Calculated properties

Compound & Symmetry & System & Method & Remark & Result \\
\hline
cubic strontium titanium oxide & #221 & fluorine atom occupying an oxygen lattice site, at the allowed chemical potentials that minimize its formation energy & r2SCAN with HSE06 band edges & further charges may be stable; The perfect crystal gains by a distortion that a defect or a carrier set off in another calculation, so it is probably unstable at 0 K, and these numbers are for the undistorted form & formation energy with the Fermi level at midgap -1.55 eV \\
Al2BiSb & #122 & carbon atom occupying an antimony lattice site & HSE06 hybrid DFT & - & (0/-1) CTL above the VBM 0.03 eV; (0/-1) CTL below the CBM 1.24 eV \\
BiSbS3 & Pnma & (201) surface, ending in S over Bi, from the bulk band edges & HSE06 hybrid DFT & - & ionization energy 5.91 eV \\
BaSi7N10 & #7 & vacant barium site, at the allowed chemical potentials that minimize its formation energy & r2SCAN with HSE06 band edges & further charges may be stable & formation energy with the Fermi level at midgap 2.81 eV \\